* NbAu4 (I4/m): vdW-DF-C09 density of states within about 0.2 eV of the Fermi level 0.919 states/eV per atom
* Ca2MgO6Ru (C2/m), neutral Ru vacancy (V(Ru)), 40-atom supercell: DFT-PBEsol density of states within about 0.4 eV of the Fermi level 0.429 states/eV per atom, spin polarisation near the Fermi level -12.64 %, net spin moment of the cell 0.247 μB, largest spin moment on one atom 0.128 μB
* Ag7Au2Ga2 (C2/m): DFT-r2SCAN calculated band gap 0.00 eV
* Sr2AuIn7 (P4mm), neutral B interstitial, 30-atom cell, from the pure elements: DFT-r2SCAN formation energy 2.89 eV
* BaS3Sn (C2/m): MACE-MPA-0 (machine-learned potential) elastic Debye temperature 189.2 K
* AlMo(100) surface (P4/nmm), 4.8 Å thin film: r2SCAN+SOC work function 4.06 eV
* PtTa5(010) surface (Cmmm), 13.5 Å thin film: DFT-r2SCAN mean distance to the nearest neighbour 2.763 Å, distance between the film's outermost nuclei 11.17 Å, shortest distance between two atoms 2.735 Å
* Cu3GaGe4Y2 (P-4m2), neutral Ge vacancy (V(Ge)) (site 2 of 3), 30-atom supercell: HSE12s density of states within about 0.4 eV of the Fermi level 0.190 states/eV per atom
* AuGa2Pt, film with its surfaces parallel to the (110) planes, thickness: approx. 9 Å, indexing: ordered cell, substitution: Al for outermost Ga: DFT-HSE06 density of states within about 0.2 eV of the Fermi level 0.226 states/eV per atom
* sodium aurate (Cmcm): DFT (LDA) calculated smallest direct gap 1.577 eV
* As8Sc3Y5 (R-3m): DFT-r2SCAN bulk modulus 84 GPa
* V5Sn (Cmmm): OFR2 (remark: doubtful: it includes the strain energy of another functional's geometry) formation energy -0.05 eV per atom